Computed values

Within r²SCAN, the cubic YPo(001) surface (Fm-3m) (12.5 Å film) is found to have a mean distance to the closest neighbouring atom of 3.155 Å, an extent of the slab's atomic coordinates along the surface normal of 10.61 Å and a minimum atomic pair distance r_min of 3.116 Å. the rhombohedral Ir2PdNi(11-20) surface (R-3m) (6.7 Å film) was studied in r²SCAN, where its mean distance to the closest neighbouring atom equals 2.535 Å, its extent of the slab's atomic coordinates along the surface normal equals 5.595 Å and its minimum atomic pair distance r_min equals 2.461 Å. the monoclinic Y3Sc7(010) surface (C2/m) (9.4 Å film) was studied in r²SCAN, where its mean distance to the closest neighbouring atom equals 3.167 Å, its extent of the slab's atomic coordinates along the surface normal equals 7.127 Å and its minimum atomic pair distance r_min equals 3.079 Å. the orthorhombic Li2SiO3(110) surface (Cmc2_1) (9.3 Å film) was studied in r²SCAN, where its mean distance to the closest neighbouring atom equals 1.695 Å, its extent of the slab's atomic coordinates along the surface normal equals 9.254 Å and its minimum atomic pair distance r_min equals 1.566 Å. the hexagonal Al3As2Sb(10-10) surface (P6_3mc) (10.7 Å film) was studied in HSE06, where its mean distance to the closest neighbouring atom equals 2.473 Å, its extent of the slab's atomic coordinates along the surface normal equals 9.297 Å and its minimum atomic pair distance r_min equals 2.352 Å. The (001) surface of MgLa3Al (Cmcm) (10.9 Å film) was studied in r²SCAN, where its mean distance to the closest neighbouring atom equals 3.273 Å, its extent of the slab's atomic coordinates along the surface normal equals 9.035 Å and its minimum atomic pair distance r_min equals 3.208 Å. Within r²SCAN, the cubic RhO2(110) surface (Pa-3) (10.2 Å film) is found to have a mean distance to the closest neighbouring atom of 1.934 Å, an extent of the slab's atomic coordinates along the surface normal of 9.942 Å and a minimum atomic pair distance r_min of 1.877 Å. Within r²SCAN, the tetragonal MgTiIrPt(100) surface (I-4m2) (4.1 Å film) is found to have a mean distance to the closest neighbouring atom of 2.590 Å, an extent of the slab's atomic coordinates along the surface normal of 2.939 Å and a minimum atomic pair distance r_min of 2.502 Å. Within GGA-PBEsol, a slab cut parallel to the (100) plane of Ag8Cu (about 9 Å thick ({731} on the underlying cubic axes), with Pd for the outermost Ag) is found to have a mean distance to the closest neighbouring atom of 2.677 Å, a thickness between the outermost atoms of 8.210 Å and a separation between a replacement atom and the closest atom in the rest of the thin film of 2.549 Å. Within r2SCAN+rVV10, a sheet of SnGeO3 (P21/c) (1 layer) is found to have a mean distance to the closest neighbouring atom of 1.833 Å, a thickness between the outermost atoms of 5.696 Å, an a of 5.793 Å and a b-axis lattice constant of 9.258 Å. The (100) surface of W2CoPt (I4/mmm) (9.4 Å film) was studied in r²SCAN, where its mean distance to the closest neighbouring atom equals 2.606 Å, its extent of the slab's atomic coordinates along the surface normal equals 7.458 Å and its minimum atomic pair distance r_min equals 2.568 Å. Within r²SCAN, the tetragonal Cu5GaAl2(100) surface (I4/mmm) (10.5 Å film) is found to have a mean distance to the closest neighbouring atom of 2.497 Å, an extent of the slab's atomic coordinates along the surface normal of 8.616 Å and a minimum atomic pair distance r_min of 2.478 Å. Within GGA-PBEsol, a slab cut parallel to the (100) plane of BaAu3Ge (about 12 Å thick (on the ordered crystal's own axes), with Ag for the outermost Au) is found to have a mean distance to the closest neighbouring atom of 2.685 Å, a thickness between the outermost atoms of 9.876 Å and a separation between a replacement atom and the closest atom in the rest of the thin film of 2.483 Å. the monoclinic Cd4S3Se(010) surface (C2/m) (5.8 Å film) was studied in r²SCAN, where its mean distance to the closest neighbouring atom equals 2.679 Å, its extent of the slab's atomic coordinates along the surface normal equals 4.029 Å and its minimum atomic pair distance r_min equals 2.634 Å. Within GGA-PBEsol, the rhombohedral CoPt2Ni2(11-20) surface (R3m) (5.3 Å film) is found to have a mean distance to the closest neighbouring atom of 2.405 Å, an extent of the slab's atomic coordinates along the surface normal of 4.059 Å and a minimum atomic pair distance r_min of 2.315 Å. the trigonal CsScMnBr6(11-20) surface (P312) (3.4 Å film) was studied in HSE06, where its mean distance to the closest neighbouring atom equals 2.587 Å, its extent of the slab's atomic coordinates along the surface normal equals 3.567 Å and its minimum atomic pair distance r_min equals 2.432 Å.